Calculated properties

At the scalar-relativistic CCSD(T) level, an isolated neutral Pt–Au atom pair (zero of energy at infinitely separated atoms, lowest electronic state obtained) (remark: not checked against measurements; lacks spin-orbit coupling, which matters here) shows an energy relative to the separated atoms at R = 2 Å of 0.881 eV, an energy relative to the separated atoms at R = 2.2 Å of -1.560 eV and an energy relative to the separated atoms at R = 2.4 Å of -2.256 eV. At the scalar-relativistic MP2 level, an isolated neutral Be–Sr atom pair (zero of energy at infinitely separated atoms, lowest electronic state obtained) (remark: not checked against measurements) shows an energy relative to the separated atoms at R = 0.8 Å of 95.83 eV, an energy relative to the separated atoms at R = 0.9 Å of 64.46 eV, an energy relative to the separated atoms at R = 1 Å of 43.58 eV, an energy relative to the separated atoms at R = 1.1 Å of 29.82 eV, an energy relative to the separated atoms at R = 2.2 Å of 2.124 eV and an energy relative to the separated atoms at R = 2.4 Å of 1.394 eV. At the scalar-relativistic MP2 level, an isolated pair of neutral Si and Sn atoms (lowest electronic state found, relative to the separate atoms) (remark: not checked against measurements) shows an energy relative to the separated atoms at R = 0.25 Å of 7540.2 eV, an energy relative to the separated atoms at R = 0.3 Å of 5022.9 eV, an energy relative to the separated atoms at R = 0.35 Å of 3493.1 eV, an energy relative to the separated atoms at R = 0.4 Å of 2459.4 eV, an energy relative to the separated atoms at R = 0.5 Å of 1309.1 eV and an energy relative to the separated atoms at R = 0.6 Å of 767.3 eV. According to scalar-relativistic PBE0, an isolated neutral O–Pt atom pair (zero of energy at infinitely separated atoms, lowest electronic state obtained) (remark: not checked against measurements) has an energy relative to the separated atoms at R = 0.2 Å of 9728.9 eV, an energy relative to the separated atoms at R = 0.25 Å of 6004.0 eV, an energy relative to the separated atoms at R = 0.3 Å of 3887.8 eV, an energy relative to the separated atoms at R = 0.35 Å of 2596.7 eV, an energy relative to the separated atoms at R = 0.4 Å of 1799.3 eV and an energy relative to the separated atoms at R = 0.45 Å of 1285.8 eV. At the scalar-relativistic r2SCAN level, an isolated neutral Ru–Pt atom pair (zero of energy at infinitely separated atoms, lowest electronic state obtained) (remark: not checked against measurements; lacks spin-orbit coupling, which matters here) shows an energy relative to the separated atoms at R = 1.1 Å of 150.9 eV, an energy relative to the separated atoms at R = 1.2 Å of 91.89 eV, an energy relative to the separated atoms at R = 1.3 Å of 55.84 eV, an energy relative to the separated atoms at R = 1.4 Å of 33.46 eV, an energy relative to the separated atoms at R = 1.5 Å of 19.24 eV and an energy relative to the separated atoms at R = 1.6 Å of 10.40 eV. According to scalar-relativistic r2SCAN, the Zr–Zr pair (neutral atoms, isolated) (zero of energy at infinitely separated atoms, lowest electronic state obtained) (remark: not checked against measurements; r2SCAN's free Zr atom has a configuration that isn't the lowest in CCSD(T)) has an energy relative to the separated atoms at R = 1 Å of 196.4 eV, an energy relative to the separated atoms at R = 1.1 Å of 123.9 eV, an energy relative to the separated atoms at R = 1.2 Å of 78.51 eV, an energy relative to the separated atoms at R = 1.3 Å of 49.03 eV, an energy relative to the separated atoms at R = 1.4 Å of 29.69 eV and an energy relative to the separated atoms at R = 1.5 Å of 17.13 eV. At the scalar-relativistic CCSD(T) level, an isolated neutral B–P atom pair (zero of energy at infinitely separated atoms, lowest electronic state obtained) (remark: not checked against measurements; less sure, as one determinant describes the pair poorly) shows an energy relative to the separated atoms at R = 0.15 Å of 3018.4 eV. According to scalar-relativistic ωB97M-V, an isolated pair of neutral Sn and La atoms (lowest electronic state found, relative to the separate atoms) (remark: not checked against measurements) has an energy relative to the separated atoms at R = 0.35 Å of 10077.3 eV, an energy relative to the separated atoms at R = 0.4 Å of 7030.3 eV, an energy relative to the separated atoms at R = 0.45 Å of 5031.2 eV, an energy relative to the separated atoms at R = 0.5 Å of 3691.7 eV, an energy relative to the separated atoms at R = 0.6 Å of 2032.1 eV and an energy relative to the separated atoms at R = 0.7 Å of 1208.1 eV. According to scalar-relativistic MP2, an isolated neutral S–Ag atom pair (zero of energy at infinitely separated atoms, lowest electronic state obtained) (remark: not checked against measurements) has an energy relative to the separated atoms at R = 2 Å of -1.697 eV and an energy relative to the separated atoms at R = 2.2 Å of -2.173 eV. At the scalar-relativistic Hartree-Fock level, an isolated neutral Mn–Ba atom pair (zero of energy at infinitely separated atoms, lowest electronic state obtained) (remark: not checked against measurements) shows an energy relative to the separated atoms at R = 0.7 Å of 669.1 eV, an energy relative to the separated atoms at R = 0.8 Å of 418.2 eV, an energy relative to the separated atoms at R = 0.9 Å of 262.0 eV, an energy relative to the separated atoms at R = 1 Å of 165.7 eV, an energy relative to the separated atoms at R = 1.1 Å of 108.6 eV and an energy relative to the separated atoms at R = 1.2 Å of 73.79 eV. According to scalar-relativistic PBE0, an isolated pair of neutral Nb and Tc atoms (lowest electronic state found, relative to the separate atoms) (remark: not checked against measurements) has an energy relative to the separated atoms at R = 1.3 Å of 31.65 eV, an energy relative to the separated atoms at R = 1.4 Å of 15.47 eV, an energy relative to the separated atoms at R = 1.5 Å of 5.834 eV, an energy relative to the separated atoms at R = 1.6 Å of 0.350 eV, an energy relative to the separated atoms at R = 1.8 Å of -3.815 eV and an energy relative to the separated atoms at R = 2 Å of -4.333 eV. At the scalar-relativistic PBE0 level, an isolated neutral W–Bi atom pair (zero of energy at infinitely separated atoms, lowest electronic state obtained) (remark: not checked against measurements) shows an energy relative to the separated atoms at R = 1 Å of 359.3 eV and an energy relative to the separated atoms at R = 1.1 Å of 231.8 eV.